amorphous InGaZnO4 surface with 6.9 OH groups per nm², band of the antisymmetric deformation of CH3 bonded to C (mixed with the scissor of CH2 bonded to C and N; 4 modes per cell) at the reacting site before the step O-SiH2(NEt2)* + H2O → O-SiH2(OH)* + HNEt2 (earlier: SiH2(NEt2)2 binds at O-H and loses NEt2 as HNEt2), 1.2 nm² cell
functional: r²SCAN+rVV10
remark: such values missed their lab check in r2SCAN+rVV10; one small patch, and a learned potential made the glass
harmonic wavenumber (intensity-weighted mean): 1476 cm-1
harmonic wavenumber with D in place of H: 1064 cm-1